Computed values

As measured, Co (P63/mmc) has an ordered moment of 1.72 μB (for Co, 0 K, neutron diffraction). Calculations on hcp Co (P63/mmc) with GGA-PBEsol yield a DOS within ~0.2 eV of E_F of 0.872 states/eV per atom, a spin polarization near E_F of -65.20 % and a largest atomic spin magnetic moment of 1.725 Bohr magnetons.
With rev-vdW-DF2, we obtain for HfSTe (P3m1, trigonal) a DOS within ~0.2 eV of E_F of 0.167 states/eV per atom and a Fermi-surface average of v_F of 3.466 10⁵ m/s.
Calculations on the (110) surface plane of C49 HfSi2 (10.7-Å-thick slab) with r²SCAN yield a DOS within ~0.2 eV of E_F of 0.320 states/eV per atom.
With GGA-PBE, we obtain for the (110) surface plane of Fe4Ni (I4/m, tetragonal) (13.5-Å-thick slab) a DOS within ~0.2 eV of E_F of 1.052 states/eV per atom, a spin polarization near E_F of -63.76 % and a largest atomic spin magnetic moment of 2.932 Bohr magnetons.
Calculations on the (100) surface of HfPtGe2 (Pmn21) (7.6 Å film) with optB86b-vdW yield a DOS within ~0.2 eV of E_F of 0.563 states/eV per atom.
Calculations on NiCu3 (Pmmm) with GGA-PBE (remark: doubtful) yield a DOS within ~0.2 eV of E_F of 0.509 states/eV per atom.
With LDA, we obtain for the (010) surface plane of Ti2SiGe (C2/m, monoclinic) (9.1-Å-thick slab) a DOS within ~0.2 eV of E_F of 0.933 states/eV per atom.
With r²SCAN, we obtain for ZrTiN2 (P4/mmm) a DOS within ~0.2 eV of E_F of 0.416 states/eV per atom and a Fermi-surface average of v_F of 7.360 10⁵ m/s.